First-principles data

1. wurtzite AlN, V_N, charge -2, spin 1/2, about Cs symmetry, nucleus: Al with 3 N at 1.93 to 1.96 Å, 2.74 Å from the atom with the most spin: HSE06 ²⁷Al quadrupolar coupling constant -9.30 MHz, EFG asymmetry parameter η 0.26, atomic spin population (Voronoi partitioning) 0.071 electrons, site-projected net spin of s character (PAW sphere) 0.004 electrons, net p-electron spin within the atom's projector augmented-wave sphere 0.008 electrons, integrated d spin density inside the atomic PAW sphere 0.004 electrons
2. α-Al2O3 in R-3c, #167, Ge_Al–V_O, charge -2, spin 1/2, about C1 symmetry, nucleus: Al with 5 O at 1.87 to 2.05 Å, 2.34 Å from the atom with the most spin: PBEsol on HSE06 geometries ²⁷Al quadrupolar coupling constant -15.2 MHz, atomic spin population (Voronoi partitioning) 0.044 electrons